Simulation summary

- 4H-silicon carbide, Si(i), 4H polytype, charge -1, spin 1/2, about C1 symmetry, nucleus: C with 4 Si at 1.87 to 1.92 Å, 2.66 Å from the atom with the most spin: DD-PBE0 on HSE06 geometries (remark: this charge is never the stable one) carbon-13 contact hyperfine coupling 28.5 MHz, axial component b of the carbon-13 hyperfine tensor (A∥ = a + 2b) 3.49 MHz, atomic spin population (Voronoi partitioning) 0.045 electrons
- cubic diamond (carbon), As(C)–V(C) pair, charge 0, spin 1/2, about C2h symmetry, nucleus: C with 4 C at 1.52 to 1.55 Å, 2.44 Å from the atom with the most spin, mean of 4 alike: HSE06 carbon-13 contact hyperfine coupling 7.60 MHz, axial component b of the carbon-13 hyperfine tensor (A∥ = a + 2b) 2.20 MHz, atomic spin population (Voronoi partitioning) 0.015 electrons, integrated s spin density inside the atomic PAW sphere 0.001 electrons, site-projected net spin of p character (PAW sphere) 0.011 electrons
- quartz (silicon dioxide) in P3221, C(Si)–Cu(i) pair, charge 0, spin 1/2, about C2 symmetry, nucleus: C with 2 O at 1.28 Å and 1 Cu at 1.91 Å, part of the defect, 1.91 Å from the atom with the most spin: HSE06 carbon-13 contact hyperfine coupling 341 MHz, axial component b of the carbon-13 hyperfine tensor (A∥ = a + 2b) 15.2 MHz, atomic spin population (Voronoi partitioning) 0.163 electrons, integrated s spin density inside the atomic PAW sphere 0.045 electrons, site-projected net spin of p character (PAW sphere) 0.079 electrons